Calculated properties

According to HLE17, CSe2 (carbon diselenide) (P42/mnm) (3 GPa) has an electron effective mass of 0.96 electron masses.
At the M06-SX level, HfO2 (Pa-3) shows an electron effective mass of 0.63 electron masses.
At the TASK level, SrSiO3 (Pm-3m) (-1.5% biaxial strain in the (001) plane) shows an electron effective mass of 0.37 electron masses.
According to rev-vdW-DF2, ordered In0.125Ga0.375Al0.5Se (P3m1) has an electron effective mass of 0.60 electron masses.